First-principles data

## SrLaAsTe (P4/nmm)
r²SCAN+rVV10 results
magnetic moment per atom: 0.00 μB/atom

## Tl2Ag2ZrTe4 (C222)
r²SCAN+rVV10 results
magnetic moment per atom: 0.00 μB/atom

## Ca3Y2Te6 (R-3m)
r²SCAN+rVV10 results
magnetic moment per atom: 0.00 μB/atom

## CoB2O3F2 (Cmc21)
r²SCAN+rVV10 results
magnetic moment per atom: 0.00 μB/atom

## GdAu (Pmma)
r²SCAN results
magnetic moment per atom: 0.00 μB/atom

## MgPtGa2 (Cmcm)
r²SCAN results
magnetic moment per atom: 0.00 μB/atom

## BaU2Te6 (Immm)
GGA-PBE results
magnetic moment per atom: 0.00 μB/atom

## SrMoO4 (F-43m)
r²SCAN results
magnetic moment per atom: 0.00 μB/atom

## Li3HS (Pm-3m)
GGA-PBE results
magnetic moment per atom: 0.00 μB/atom

## Ba2TeSe3 (P1)
r²SCAN+rVV10 results
magnetic moment per atom: 0.00 μB/atom

## Ta2RuB2 (P4/mnc)
GGA-PBE results
magnetic moment per atom: 0.00 μB/atom

## Eu2AlS3Br (P21)
r²SCAN+rVV10 results
magnetic moment per atom: 2.00 μB/atom

## CrAsO4 (Cmcm)
r²SCAN results
magnetic moment per atom: 0.00 μB/atom

## orthorhombic BiNiO3 (Pnma)
r²SCAN results
magnetic moment per atom: 0.20 μB/atom

## CuMg3Ni3O8 (P-1)
r²SCAN results
remark: the magnetic order is undecided
magnetic moment per atom: 0.20 μB/atom

## NaB5C (P4/mmm)
r²SCAN results
magnetic moment per atom: 0.00 μB/atom

## LiSrBe3F9 (R3)
r²SCAN results
magnetic moment per atom: 0.00 μB/atom

## SrGaPbH (P3m1)
r²SCAN results
magnetic moment per atom: 0.00 μB/atom

## Sc(CN2)F (Pmmm)
r²SCAN results
magnetic moment per atom: 0.00 μB/atom

## LaYS3 (Cmcm)
r²SCAN results
magnetic moment per atom: 0.00 μB/atom

## La4Eu3Rh4Te5 (R-3m)
GGA-PBE results
magnetic moment per atom: 0.43 μB/atom

## CsVTe2 (C2/m)
r²SCAN+rVV10 results
remark: the magnetic order is undecided
magnetic moment per atom: 0.00 μB/atom

## K2Ba4Nb2O9(O2) (P1)
r²SCAN results
magnetic moment per atom: 0.00 μB/atom

## Co9O8Cl2 (P-4m2)
r²SCAN results
magnetic moment per atom: 0.00 μB/atom